gas-phase reaction Hf(SiH3)(OMe)3 → Hf(OMe)3 + SiH3 | PBE0-D3(BJ) | d_reactant(Hf-Si), leaving ligand 2.744 Å | summed Wiberg-Mayer bond order to the departing ligand 0.84 | relaxed force constant (1/compliance constant) of the scissile bond 109 N/m | net Bader charge on the leaving group in the reactant -0.49 e | electronic dissociation energy to unrelaxed fragments 295 kJ/mol